DFT results

We ran WC on the Zn<sub>Pd</sub><sup>×</sup> defect in tetragonal Zr<sub>2</sub>PdZn<sub>2</sub> (P4/mbm) (cell size N<sub>atoms</sub> = 30) and found that its DOS near E<sub>F</sub> (about ±0.4 eV) is 0.783 states/eV per atom.

When tetragonal LaTaGe (P4/nmm) is calculated with PBEsol, the ΔH<sub>f</sub> is -0.54 eV/atom.

We ran PBEsol+D3 on orthorhombic SrGaP (Pnma) (remark: doubtful: it includes the strain energy of another functional's geometry) and found that its ΔH<sub>f</sub> is -0.93 eV/atom.

We ran HSE06 on the (110) surface of LaScPd2 (P4/mmm) (9.5 Å film) and found that its DOS near E<sub>F</sub> (about ±0.2 eV) is 0.571 states/eV per atom.

We ran r²SCAN-L on a neutral vanadium-on-Sb antisite defect in tetragonal SbVO<sub>4</sub> (I4<sub>1</sub>md) (24-atom supercell, referenced to the pure elements) (remark: doubtful: it includes the strain energy of another functional's geometry) and found that its formation enthalpy is -3.41 eV.

When a neutral Ta vacancy in Ba3ScTa2O9 (P-3m1) (30-atom cell) is calculated with r²SCAN, the mean radial shift ⟨Δr⟩ of the defect's first neighbours (negative if inward) is 0.187 Å and the displacement d<sub>max</sub> of the most displaced host atom is 0.241 Å.

When a (001)-oriented cubic CoAl<sub>12</sub> surface (Im-3) (11.1 Å slab) is calculated with PBEsol, the work function Φ is 4.08 eV.

We ran HSE06 on the Hg<sub>Al</sub> defect in tetragonal CoAl<sub>2</sub>S<sub>4</sub> (I4<sub>1</sub>/amd) (1 in every 8 substituted) (remark: not the ground state; doubtful: it includes the strain energy of another functional's geometry) and found that its substitution energy E<sub>sub</sub> is 4.51 eV.